Computed values

Al1 Co1 Pt1 Zr1 (#216) was studied in DFT-HSE06 (remark: not the ground state), where its incompressibility equals 169 GPa.
Ba1 S4 Sn1 Sr1 (#40) was studied in MACE-MPA-0 (machine-learned potential), where its incompressibility equals 28 GPa.
Within DFT-PBEsol, ordered Mg0.5Zn0.5Ge0.5Si0.5P2 (#82) is found to have an incompressibility of 79 GPa.
RhAl3 (Cmcm) was studied in DFT-PBEsol, where its incompressibility equals 138 GPa.
Within rVV10, Mo4Se5Te3 (P3m1) is found to have an incompressibility of 46 GPa.
Hf1 Pd1 Zn2 (#123) was studied in DFT-PBEsol, where its incompressibility equals 134 GPa.
Ni5Au (P4/mmm) was studied in MACE-MPA-0 (machine-learned potential), where its incompressibility equals 189 GPa.
Mo2RuAl9 (P312) was studied in PET-MAD-S 1.6 (machine-learned potential), where its incompressibility equals 138 GPa.
Ge2 P4 Ru1 Sn2 (#1) was studied in HSE12s, where its incompressibility equals 103 GPa.
In1 O1 Sc1 Y2 (#123) was studied in SevenNet-l3i5 (machine-learned potential), where its incompressibility equals 100 GPa.
S3 Si1 Zn1 (#148) was studied in DFT (LDA) (remark: doubtful: it relaxed to a cell whose proportions differ from the given one's by over 8%), where its incompressibility equals 98 GPa.
ordered KLiCdSe1.5S0.5 (#5) was studied in DFT-PBEsol, where its incompressibility equals 25 GPa.
ordered Cs0.4Li0.6I (#12) was studied in DFT-PBEsol, where its incompressibility equals 12 GPa.
Within DFT-PBEsol, ordered Cs2SiAs0.5P1.5 (#8) is found to have an incompressibility of 19 GPa.
ordered Sr0.25Ca0.75S (#123) was studied in DFT-PBEsol, where its incompressibility equals 59 GPa.
Ag2SnTe3 (Cmc21) was studied in DFT-PBEsol, where its incompressibility equals 44 GPa.
Within DFT-r2SCAN, Ag1 F2 Na1 (#11) is found to have an incompressibility of 65 GPa.
Within DFT-PBEsol, RuCu2 (Cmcm) is found to have an incompressibility of 206 GPa.
PtCoSi (P4/nmm) was studied in DFT-PBEsol, where its incompressibility equals 242 GPa.
ordered In0.25Ga0.75Sb0.5As0.5 (#156) was studied in DFT-PBEsol, where its incompressibility equals 56 GPa.
ordered Cd0.4Hg0.4Zn0.2S (#119) was studied in PET-OMat-S (machine-learned potential), where its incompressibility equals 54 GPa.
Within rVV10, As2 Cl2 O6 Ti1 (#147) is found to have an incompressibility of 15 GPa.
MoFe5 (C2/m) was studied in DFT-PBEsol, where its incompressibility equals 225 GPa.
ordered Mg0.375Cd0.125Zn0.5Se (#156) was studied in DFT-PBEsol, where its incompressibility equals 55 GPa.
Within DFT-PBEsol, Ni1 Rh2 (#139) is found to have an incompressibility of 272 GPa.
Within DFT-PBEsol, MgZn2WAs4 (I-42m) is found to have an incompressibility of 63 GPa.
Au2 Mg1 Sr1 Zn2 (#164) was studied in PET-OMat-S (machine-learned potential), where its incompressibility equals 55 GPa.
Within HISS, SrPdAl3 (I4mm) is found to have an incompressibility of 73 GPa.
Mg3 Pd2 Pt1 (#123) was studied in MACE-MPA-0 (machine-learned potential) (remark: doubtful: it relaxed to a cell whose proportions differ from the given one's by over 8%), where its incompressibility equals 96 GPa.
In2 Mg1 O6 Zn2 (#160) was studied in DFT-PBEsol, where its incompressibility equals 139 GPa.
C4 Ta3 W1 (#38) was studied in PET-OMAD-S (machine-learned potential), where its incompressibility equals 248 GPa.
Within DFT-PBEsol, B3 N2 P1 (#44) is found to have an incompressibility of 271 GPa.